DFT results

At the HSE06 hybrid DFT level, H-adatom-decorated Sn_W in isolated 1L 2H-WS₂ (remark: the same atoms are lower as another defect; such sites, shapes and spins missed their lab check) shows a dNN(Sn–S), q = -1 of 2.43 Å, a Bader (QTAIM) charge of the Sn atom, q = -1 of 1.58 e, a dNN(H–S), q = -1 of 1.35 Å, a height of the H atom above the outermost atomic plane (q = -1) of 1.10 Å and a Bader (QTAIM) charge of the H atom, q = -1 of 0.01 e.

At the DD-RSH-CAM level, Sn substituting for Se (Sn_Se) in ordered ZnSe₀.₂₅S₀.₇₅ (space group P4̄3m) (alloy with ordered site occupancies) shows a minimum Sn–S interatomic distance in charge state +4 of 2.53 Å, a displacement of Sn from the lattice site in charge state +4 of 1.70 Å, a minimum Sn–Zn interatomic distance in charge state +1 of 2.72 Å, a displacement of Sn from the lattice site in charge state +1 of 0.00 Å, a minimum Sn–Zn interatomic distance in charge state 0 of 2.58 Å and a displacement of Sn from the lattice site in charge state 0 of 0.02 Å.